Crystal, Space group, Theory, Average volume per atom [Å³/atom]
CaBe2PAs, I4mm, PBEsol, 16.1